Computed values

At the GGA-PBEsol level, CaCdZn2 intermetallic [P21/m, No. 11] shows a D(E) averaged from about 0.4 eV below to about 0.4 eV above EF of 0.521 states/eV per atom.